Simulation summary

crystal; symmetry; method; result
tetragonal MgZr3Zn2; P4/mmm; r2SCAN meta-GGA; "interband imaginary permittivity ε″ at 0.5 eV 60; interband imaginary permittivity ε″ at 0.75 eV 36; interband imaginary permittivity ε″ at 1 eV 27; interband imaginary permittivity ε″ at 1.25 eV 23; interband imaginary permittivity ε″ at 1.5 eV 28; interband imaginary permittivity ε″ at 2 eV 29"
RbPbMoO5; C2/c; r2SCAN meta-GGA; "interband imaginary permittivity ε″ at 3 eV 1.3; interband imaginary permittivity ε″ at 5 eV 3.3"